First-principles data

crystal & case & theory & remark & segregation energy from its most stable form, off the lattice sites beside an empty Si site, in bulk NiSi2 (negative if bound) (most stable site) [eV] \\
\hline
C substituting for Si at the coincidence interface of Si-terminated NiSi2(111) with Ta-terminated WC-type TaN(0001) & one solute atom per 0.88 nm², matched at 7:12 surface cells, rotated by 10.9°, TaN strained by -1% and -1% & r²SCAN & not checked against measurements; an idealized interface, with no sites tried inside the TaN & -2.16 \\